Calculated properties

crystal	symmetry	case	functional	remark	result
CdI2-type nickel dioxide	-	two-dimensional crystal, N = 3 layers	HSE03	-	electron affinity 7.1 eV
ordered Sn0.5Ge0.5O	#129	neutral antisite tin on the germanium sublattice (Sn_Ge), 32-atom supercell, referenced to the pure elements	MACE-MPA-0 (machine-learned potential)	doubtful: it includes the strain energy of another functional's geometry	formation energy E_f -0.4 eV
2H-tungsten diselenide	-	neutral selenium vacancy (V_Se), W-rich environment, 24 atoms per supercell	DFT (r2SCAN)	doubtful: it includes the strain energy of another functional's geometry	formation energy E_f 2.2 eV
(010)-oriented Li3AlGa2S3Se3 surface	#8	11.0-Å-thick slab	DFT-PBEsol	-	ionization potential (IP) 5.7 eV